Computed values

MnGa2Se4 (I-42m) by DFT-r2SCAN → density 4.85 g/cm^3, formation energy with respect to competing phases 13 meV atom⁻¹, crystal binding energy relative to isolated atoms 3.49 eV/atom
Ga3BN4 (Cm) by DFT-r2SCAN (remark: without LO-TO splitting) → highest phonon wavenumber at q = 0 (without LO–TO splitting) 825 cm^-1
(11-23) alpha-hafnium metal surface by DFT-r2SCAN → specific surface energy 2.20 J/m^2
(010) Ag2HgSiTe3S surface (Cm) by r²SCAN+rVV10 → specific surface energy 0.44 J/m^2
Hf5TaC4 (C2/m) by DFT-r2SCAN → heat of formation -0.82 eV/atom
SrBi2O6 (P-31m) by DFT-HSE06 → heat of formation -1.31 eV/atom
K2Pd3S4 (Fddd) by r²SCAN+rVV10 → heat of formation -0.83 eV/atom
Ga2SiS (I-42d), temperature: 900, bands: hse06, carriers: holes, doping: 19 by AMSET without the carriers' screening of phonons (r²SCAN's bands fitted to HSE06's, with spin-orbit coupling) → AMSET thermopower at 900 K for 10¹⁹ cm⁻³ hole doping 577 μV K⁻¹, peak thermoelectric power factor (PF) for holes calculated with AMSET at 900 K 50.6 μW/(cm K²), doping-optimised p-type AMSET power factor along the most favourable axis at 900 K 56.8 μW/(cm K²), AMSET peak σS² along the most favorable axis divided by σS² along the least favorable axis at equal p-type doping and 900 K 1.2, peak p-type ZT at 900 K with an assumed lattice thermal conductivity 2.14